Calculated properties

Task: estimate the HSE06 result for the (100) surface of MgSe4SiTl2 [I-42m] (7.9 Å thick film).
Answer: ionization potential 6.36 eV

Q: What does r²SCAN+D3(BJ)-ATM+SOC give for the (110) surface of Ba2AuP [Fm-3m] (8.3 Å film)?
A: The ionization potential is 2.99 eV.

Q: What does HSE06 give for the (001) surface of Ge2Sn [Imma] (H-passivated thin film, t = 9.0 Å)?
A: The ionization potential is 4.55 eV.

Task: estimate the HSE06 result for the (001) surface of potassium tetrahydridoborate (KBH4) [P42/nmc] (13.0 Å thick film).
Answer: ionization potential 7.57 eV

Task: estimate the SCAN+rVV10 result for a (100) film of Fr2I4Sn (about 12 Å thick, orientation given in the ordered crystal's axes, with chlorine in place of the outermost iodine).
Answer: ionization potential 4.75 eV

Q: What does PBEsol give for the (11-20) surface of BeCs4P2 [R-3m] (14.9 Å thick film)?
A: The ionization potential is 2.32 eV.

Q: What does HSE12s give for the (010) surface of HgI4SnTl2 [C2/m] (11.6 Å thick film)?
A: The ionization potential is 5.75 eV.

Q: What does sX-LDA give for the (11-20) surface of MgPb2SSe2 [P3m1] (4.1 Å film)?
A: The ionization potential is 5.68 eV.

Q: What does GAM give for a sheet of magnesium diiodide (MgI2) [P3m1] (4-layer-thick film)?
A: The ionization potential is 6.28 eV.

Q: What does PBEsol give for the (11-20) surface of trigonal dilithium hexafluorozirconate (5.0 Å thick film)?
A: The ionization potential is 8.59 eV.

Task: estimate the HSE06 result for the (100) surface of AlBaGaTe4 [P4/nbm] (12.6 Å thick film).
Answer: ionization potential 5.92 eV

Q: What does r²SCAN+D3(BJ) give for a sheet of CuAsSe2 [Pnma] (1 layer)?
A: The ionization potential is 4.53 eV.

Task: estimate the revTPSS result for the (100) surface of AuKTe2 [P4/mbm] (8.0 Å thick film).
Answer: ionization potential 5.38 eV

Task: estimate the PBEsol+SOC result for the (100) surface of CeKSe4 [P4/nbm] (6.3 Å thick film).
Answer: ionization potential 4.08 eV

Task: estimate the PBEsol result for the (101) surface of FSe2SrY [P4/nmm] (7.8 Å thick film).
Answer: ionization potential 4.06 eV

Task: estimate the r²SCAN result for the (100) surface of NaBeP [P4/nmm] (9.4 Å film).
Answer: ionization potential 3.81 eV